Calculated properties

According to r²SCAN, GaLiNa2As2 in Cmce, orthorhombic has a bulk modulus B0 of 37 GPa.
At the r²SCAN level, ZnGeO3 in C2/c shows a 3d-projected electron count per Zn site in the occupied bands of 9.9, a VBM-referenced center of mass of the occupied Zn 3d partial DOS of -3.99 eV, a 4s-projected electron count per Ge site in the occupied bands of 0.5, a VBM-referenced center of mass of the occupied Ge 4s partial DOS of -7.71 eV, a 4p-projected electron count per Ge site in the occupied bands of 1.0 and a VBM-referenced center of mass of the occupied Ge 4p partial DOS of -4.56 eV.
At the r²SCAN level, La2Mg4NiAg in Amm2 shows a hyperbolic bandwidth of 0.00 eV and a mean imaginary part of the interband dielectric function from 800 to 2500 nm of 37.
According to r²SCAN, YFe2AlC in Cmcm has a formation enthalpy of -0.2 eV/atom.
At the r²SCAN level, Al2Pt8Ge in C2/m, monoclinic shows a 4p-projected electron count per Ge site in the occupied bands of 2.8 and a centre of gravity of the occupied Ge 4p states with respect to the Fermi energy of -5.17 eV.
According to r²SCAN, Bi6MgO7(PO4)2 in C2 has an average Bi Bader charge of 1.98 e, an average Mg Bader charge of 1.77 e, an average P Bader charge of 3.85 e and an average O Bader charge of -1.42 e.
According to HSE, IrBiO4 in C2/c, monoclinic has a calculated band-gap energy of 0.4 eV.
According to r²SCAN, Hf2Na5F13 in C2/m, monoclinic has an average electron effective mass of 0.69 m_0.
According to HSE, BaNa3Si3 in P6_3/m, hexagonal has a calculated band-gap energy of 0.0 eV.
According to r2SCAN+rVV10, SnSrBa2O in Imma, orthorhombic has a percentage of solar radiation absorbed by an opaque slab of 63 %, a T_lum (film thickness 10 nm) of 40 %, a hyperbolic bandwidth of 0.00 eV and a mean imaginary part of the interband dielectric function from 800 to 2500 nm of 9.8.
At the r²SCAN level, Zn5Ni5Y2 in Pmmm, orthorhombic shows a wavelength of the reflectance dip of 440 nm and a reflectivity at the bottom of the spectral dip of 47 %.
At the r2SCAN+rVV10 level, HfTl2Se3 in P2_1/m, monoclinic shows an average electron effective mass of 0.78 m_0.